Calculated properties

formula  space group  case  method  remark  result
C  Fd-3m  substitutional zinc impurity, total magnetic moment 2 μB for q = 0 and 1 μB for q = -1  r2SCAN  the spin is unsure; this method missed its lab check  transition level ε(0/-) measured from the VBM 1.54 eV; transition level ε(0/-) measured down from the CBM 2.81 eV
InP (indium phosphide)  F-43m  periodically ordered alloy containing 1 N_P per 8 P lattice sites, charge-neutral In8P7N cell with F-43m symmetry, under [111] uniaxial tensile stress, remaining stresses zero  r2SCAN  on a k-mesh that may miss the band edges  computed E_LUMO − E_HOMO at tensile strain ε = 0% (0 in case of carrier doping by the impurity) 0.00 eV; computed E_LUMO − E_HOMO at tensile strain ε = 1% (0 in case of carrier doping by the impurity) 0.00 eV; computed E_LUMO − E_HOMO at tensile strain ε = 2.5% (0 in case of carrier doping by the impurity) 0.00 eV; computed E_LUMO − E_HOMO at tensile strain ε = 5% (0 in case of carrier doping by the impurity) 0.00 eV; computed E_LUMO − E_HOMO at tensile strain ε = 7.5% (0 in case of carrier doping by the impurity) 0.00 eV; computed E_LUMO − E_HOMO at tensile strain ε = 8.8% (0 in case of carrier doping by the impurity) 0.00 eV
gas-phase oxidative-addition pathway from RhCl3 + H2O to RhH(OH)Cl3  -  -  ωB97M-V//ωB97X-D3(BJ)  this method missed its lab check on activation energies; a ground state's spin is unsure  ΔH‡ (298 K, triplet path, vs. separated reactants) 150.5 kJ mol⁻¹
a-In–Ga–Zn–O with cation ratio In:Ga:Zn = 5:1:6  -  O atom (bonded to 4 In; 2.99 Å from the defect) at an O vacancy holding one H (charge -1; as H on metal; the missing O was bonded to 2 In and 2 Zn; nearest metals Zn at 2.0 Å, In at 2.0 Å, Zn at 2.2 Å, In at 2.4 Å and Zn at 3.1 Å)  r2SCAN  such values missed their lab check; a learned potential made the glass; it may ionize in a larger cell; metals trap two of the electrons, and in HSE06 such forms are almost never as stable as charge +1  ¹⁷O quadrupole coupling C_Q (eQV_zz/h) -3.89 MHz; EFG tensor asymmetry 0.29
MoC (molybdenum carbide)  P-6m2  vacancy-assisted rhodium migration, Mo sublattice, paired with V_Mo, rich limits at the elemental references or the onset of spontaneous vacancy formation, other compounds not considered  RPBE on r2SCAN geometries  the same calculation in r2SCAN missed its lab check; diffusion in real samples may be far faster  activation energy for diffusion including vacancy formation in the molybdenum-rich limit 8.28 eV; activation energy for diffusion including vacancy formation in the carbon-rich limit 7.91 eV
adsorbate-free Cu(110) surface  -  ordered monolayer of the amine C10H6F17N (R-NH2 → RNH2*, R = 1H,1H,2H,2H-perfluorodecyl), packing density 3.72 molecules/nm², 2 per supercell  rev-vdW-DF2  this kind of calculation missed its lab check  monolayer height, measured from the uncoated surface's highest atom to the molecules' highest atom with H omitted 14.4 Å
bare (010) β-Ga2O3  -  C atom (in CH3; bonded to 3 H, and to Ga of the surface) of reacted AlMe3 (split into C2H6Al (on Ga and O) and CH3 (on Ga)), adsorbate coverage of 0.73 per nm²  r2SCAN ΔSCF on r2SCAN+rVV10 geometries  not checked against measurements; the surface is metastable, as it has a lower form; other products may be lower  C 1s core-electron binding energy shift (ΔCEBE) relative to C attached to 3 H and Al in an isolated Al(CH3)3 molecule -0.18 eV; initial-state term of the carbon 1s core-level shift (CLS), taking carbon bonded to 3 H and Al in an isolated Al(CH₃)₃ molecule as zero 1.23 eV; screening contribution to the C 1s CLS relative to gas-phase trimethylaluminum (C bonded to 3 H and Al) -1.41 eV
clean monoclinic HfO2(001) surface  -  surface Hf atom (bonded to 4 O, and to 2 Cl of the adsorbate; 0.5 Å below the adsorbate-free surface's top heavy atom) beside intact adsorbed Cl2, adsorbate coverage of 0.95 per nm²  PBEsol ΔSCF on r2SCAN+rVV10 geometries  its lab check passed, but had no case like this; the surface is metastable, as it has a lower form; partly dissociated, with a bond stretched by over 18%; its calibration, in a metal, may not carry over; at best metastable, as a reacted form is lower; a bond of the surface opens; less sure for a transition metal in a compound  Hf 4f7/2 core ionization energy (relative to the vacuum level of the surface with no adsorbate, calibrated using one experimental peak) 21.93 eV
polar orthorhombic (Pca21) ZrO2 with Ce on 6.25% of the cation sites  -  clamped to the polar phase's (001) plane at +2% biaxial strain, in its own lowest orientation, one quasi-random Zr30Ce2O64 cell  r2SCAN+rVV10  -  mean Ce charge state from Bader partitioning, positive for electron loss 2.42 e; mean Zr charge state from Bader partitioning, positive for electron loss 2.69 e; mean O charge state from Bader partitioning, positive for electron loss -1.34 e
Mo(100) surface carrying 7.6 adsorbed hydrogen atoms per nm², with no termination before adsorption  -  reaction 1/2 H2(g) → H(surface), in-plane supercell area: 0.79 nm2  r2SCAN+rVV10  this method missed its lab check; r2SCAN+rVV10's magnetism here may be an artefact  mean energy change of the reaction on going from zero to this coverage -0.72 eV; incremental reaction energy, averaged from 5.1 per nm² up to this coverage -0.67 eV
isolated Fe adatom on Co(0001) at an A step (square microfacet)  -  -  transition-state theory on r2SCAN+rVV10 with RPBE's prefactor  this method missed its lab check on barriers; only a scale, as the barrier is under 3 kT  hopping rate per path along the step edge, at its foot, at 400 °C 2.1e+11 s⁻¹
zircon-type ZrSiO4  -  complex of the oxygen vacancy and phosphorus substituting for silicon, minimum-energy configuration at every charge state  r2SCAN  not checked against measurements  transition level ε(+/0) measured from the VBM 4.54 eV; pressure dependence of the (+1/0) level above E_V, d(E_T − E_V)/dP 19 meV/GPa; rate of change with pressure of E_C − E_T for the (+1/0) level 9 meV/GPa
Si dangling bond (backed by three O) with As in place of the Si near the interface of SiO2 on Si0.75Ge0.25(110) strained to Si  -  4.3 Å into the a-SiO2 from interface 2  HSE06  one site in one model; not checked against measurements  passivation reaction energy (negative if exothermic) exchanging atoms with grey As and Si (Fermi level at mid-gap of Si0.75Ge0.25) 1.82 eV
reaction Al(dmap)(CH3)2* → Al(dmap)(CH3)* + CH3* on Al/Cu-terminated θ-CuAl2(101)  -  dmap: 1-dimethylamino-2-propoxide  r2SCAN+rVV10//rev-vdW-DF2  the same calculation in rev-vdW-DF2 missed its lab check; the surface itself rearranges  activation energy (E_a) relative to the adsorbed reactant state 0.58 eV; E_a,app (from the gas-phase reactant) -1.10 eV
amorphous In-Zn-O with In:Zn = 5:1  -  In atom (bonded to 6 O; to 5 O without the defect; 3.50 Å from the defect) at interstitial H (charge -1; as a hydroxyl; nearest metals Zn at 2.2 Å, In at 2.4 Å, In at 2.5 Å, In at 2.7 Å and In at 3.1 Å)  LAK on r2SCAN geometries  such values missed their lab check, which had only other elements; a learned potential made the glass; the structure isn't a minimum in HSE06; it may ionize in a larger cell; metals trap two of the electrons, and in HSE06 such forms are almost never as stable as charge +1; includes a lasting rearrangement of the glass  quadrupole coupling constant C_Q of ¹¹⁵In -249 MHz
hydroxylated α-cristobalite SiO2(101) with 4.9 single silanols per nm²  -  reaction O-Y(MeCp)2* + O3 → O-Y(MeCp)(MeCpO3)* (oxidant's insertion; following O-H* + Y(MeCp)3 → O-Y(MeCp)2* + MeCpH; the grafted Y is bonded to one O and one OH of the surface), 1.63 nm² simulation cell  rev-vdW-DF2//r2SCAN+rVV10  not checked against measurements  product energy referenced to the separated reactants -1.04 eV
amorphous Ta2O5 with 4.7 OH per nm²  -  surface O atom (bonded to 2 Ta, and to Si of the adsorbate; 1.8 Å below the adsorbate-free surface's top heavy atom) beside reacted SiMe3Cl (split into C3H9Si (on O) and Cl (with no bond to the surface)), coverage 0.79 per nm²  HSE06 ΔSCF on r2SCAN+rVV10 geometries  its lab check passed, but had no case like this; one small patch, and a learned potential made the glass; the surface is metastable, as it has a lower form; other products may be lower  O 1s core ionization energy (relative to the vacuum level of the surface with no adsorbate, calibrated using one experimental peak) 535.74 eV; E_B(O 1s) − E_B(substrate O 1s) 0.43 eV
GaP (gallium phosphide)  F-43m  Ga primary knock-on atom (PKA), [-1 1 0.2] knock-on in a 144-atom cell at 0 K, 4-fold coordinated by P, launched 43° from the vector to a bonded neighbour, initial line of flight passing 0.5 Å from the Ga atom 3.8 Å ahead  r2SCAN molecular dynamics  -  greatest distance of the primary recoil atom from its original site for an initial kinetic energy of 6.91 eV 2.12 Å; greatest distance of the primary recoil atom from its original site for an initial kinetic energy of 8.29 eV 2.39 Å; greatest distance of the primary recoil atom from its original site for an initial kinetic energy of 9.95 eV 2.72 Å; greatest distance of the primary recoil atom from its original site for an initial kinetic energy of 11.9 eV 3.25 Å; greatest distance of the primary recoil atom from its original site for an initial kinetic energy of 13.1 eV 4.95 Å; greatest distance of the primary recoil atom from its original site for an initial kinetic energy of 14.3 eV 4.91 Å
the reaction NiCp(NO)* → Ni(NO)* + (Cp)* on Ni/Si-terminated NiSi(111) precovered with 5.2 Cl per nm²  -  1.16 nm² cell  optB88-vdW//rev-vdW-DF2  the same calculation in rev-vdW-DF2 missed its lab check on clean surfaces' barriers; the layer rearranges into a higher form than its reference, and a lower one may exist; the saddle has no imaginary mode on a rigid slab; the surface itself rearranges; the search may have missed a lower arrangement of the layer; a lower path may have been missed; DFT didn't follow the whole path  activation energy (E_a) relative to the adsorbed reactant state 1.97 eV
amorphous In-Zn-O with In:Zn = 2:1  -  O atom (of a hydroxyl; neighbours Zn at 2.02 Å (which has 4 O), Zn at 2.09 Å (4 O), In at 2.33 Å (6 O); H at 0.967 Å; 0.97 Å from the defect) at interstitial H (charge +1; as a hydroxyl; nearest metals Zn at 2.4 Å, Zn at 2.5 Å, Zn at 2.5 Å, In at 2.8 Å and Zn at 2.9 Å)  r2SCAN with a full core hole  such values missed their lab check; a learned potential made the glass  O K-edge XANES onset shift (same atom, with defect minus without) 1.01 eV; shift in the center of gravity of the O K-edge absorption relative to the same atom without the defect 0.81 eV
bare anatase TiO2(101)  -  ordered monolayer of the carboxylic acid C12H25NO2 (R-COOH → RCOO* + H*, R = 11-aminoundecyl, H* on a surface anion), 5.17 molecules per nm², 2 per cell  r2SCAN+rVV10 on rev-vdW-DF2 geometries  this kind of calculation missed its lab check; such changes were mostly too negative  ΔWF upon coating (vacuum-level offset, band bending not included) -0.39 eV
amorphous In-Ga-O with In:Ga = 1:5  -  O atom (bonded to 1 In and 2 Ga; 3.68 Å from the defect) at an O vacancy holding two H (charge +2; as one H on metal and a hydroxyl; the missing O was bonded to 3 Ga; nearest metals Ga at 1.8 Å, Ga at 2.1 Å, Ga at 2.1 Å, Ga at 3.1 Å and Ga at 3.6 Å)  r2SCAN  such values missed their lab check; a learned potential made the glass  ¹⁷O quadrupole coupling C_Q (eQV_zz/h) 5.47 MHz; EFG tensor asymmetry 0.23
Si(111) surface with each outermost Si atom capped by one F atom  -  Cl atom (in C2H6AlCl; bonded to Al, and to Si of the surface) of reacted AlMe2Cl (turned into C2H6AlClF (with F from the slab, on Si)), adsorbate coverage of 0.87 per nm²  HSE06 ΔSCF on r2SCAN+rVV10 geometries  its lab check passed, but had no case like this; an idealized termination; other products may be lower  Cl 2p3/2 core ionization energy (relative to the vacuum level of the surface with no adsorbate, calibrated using one experimental peak) 206.06 eV
lone Sn adatom on stepped Pd(111) at the B step (triangular microfacet)  -  -  transition-state theory on PBEsol  the same calculation in r2SCAN+rVV10 missed its lab check on barriers; the program warned about an electronic state; only a scale, as the barrier is under 3 kT  terrace site-to-site jump frequency per path at 250 °C 9.4e+10 s⁻¹; terrace site-to-site jump frequency per path at 400 °C 1.8e+11 s⁻¹
single Br atom inserted into amorphous Ru50Ta50  -  averaged over cells  r2SCAN  not checked against measurements; a site's energy may be too low, if the glass itself settled; a most stable site has a host atom moved to another place, and a lower one may have been missed; a learned potential made the glass  ZPE contribution to the solution energy at the most stable site, referenced to Br2 molecules in the gas phase 0.02 eV
fluorinated wurtzite ZnO(10-10), with 11.9 F per nm²  -  surface Zn atom (bonded to 3 O and 2 F; 1.4 Å below the adsorbate-free surface's top heavy atom) beside intact adsorbed aniline, coverage 0.75 per nm²  r2SCAN ΔSCF on r2SCAN+rVV10 geometries  its lab check passed, but had no case like this; the surface is metastable, as it has a lower form; its calibration, in a metal, may not carry over; a bond of the surface opens  Zn 2p3/2 core ionization energy (relative to the vacuum level of the surface with no adsorbate, calibrated using one experimental peak) 1028.06 eV
Hf–O bond cleavage of the Hf(OH)3–OZr(OH)3 cluster (a doped/mixed HfO2 model) by HF2⁻ in water  -  3 additional explicit water molecules, 1 M etchant, pathway in which the metal first binds the incoming group  PBE0-D3(BJ)/SMD//B3LYP-D4  this method missed its lab check; includes the metal's uptake of water; the metal may hold too few waters; forms with a further bridge, which can be much lower, were left out  Gibbs free energy of the product complex relative to the separated reactants at 25 °C -121.8 kJ mol⁻¹
aqueous conversion of [Zr(C2H3O2)(OH)2(H2O)5]⁺ (dodecahedral, singlet, ligand bound by 1 carboxyl O) to [Zr(C2H3O2)(OH)2(H2O)2]⁺ (octahedral, singlet, ligand bound by 2 carboxyl O)  -  balanced by liquid water; ligand, in any protonation state: acetate  r2SCAN-D4/SMD//B3LYP-D4 with no outer waters  not checked against measurements  ΔG°(25 °C) -2.0 kJ mol⁻¹
gas-phase oxidative-addition pathway from Pt(CH3)2(CO)2 + HI to PtH(CH3)2I(CO)2  -  -  CCSD(T)//ωB97X-D3(BJ)  the same calculation in ωB97M-V missed its lab check on transition metals' reaction enthalpies; the path may end in a higher isomer of the product  enthalpy change of the reaction at 298 K -30.3 kJ mol⁻¹
bare rhodium (111) substrate  -  band of the symmetric Rh-Al stretch of Al bonded to two C and three Rh (mixed with the motion of the slab's own bonds; one mode per cell) at the reacting site before the step Cl* + AlMe2* → AlMe2Cl (earlier: AlMe2Cl monomer dissociates at its bond to Cl), slab model with a cell area of 1.0 nm²  PBEsol  -  average bond length for the stretching mode 2.461 Å
adsorbate-free Ni(111) surface  -  ordered monolayer of the phosphonic acid C11H26NO3P (R-PO(OH)2 → RPO3H* + ½ H2, R = 11-aminoundecyl), packing density 3.21 molecules/nm², 1 per supercell  rev-vdW-DF2  -  tail gauche bond count 0 per cell; mean count of surface attachment bonds 2 per molecule; average O(molecule)–Ni(surface) bond distance 1.96 Å
diamond-cubic Ge  -  substitutional cadmium impurity, minimum-energy configuration at every charge state  r2SCAN  -  relaxation volume of the defect with charge 0 10.9 Å3; dE_f/dε for biaxial strain in the (001) plane, tension positive, q = 0 -63 meV/%; strain sensitivity of the defect formation energy under [110] uniaxial tensile stress, signed minimum over orientations (q = 0) -56 meV/%; rate of change of the formation energy with uniaxial-stress tensile strain along [110], q = 0, highest value over orientations -6 meV/%